DFT results

* Au [Fm3̄m, #225]: MS2 stiffness matrix element C33 196 GPa, stiffness matrix element C44 37.9 GPa, stiffness matrix element C66 37.9 GPa; vs expt.: C44 42 GPa (fcc, 298 K)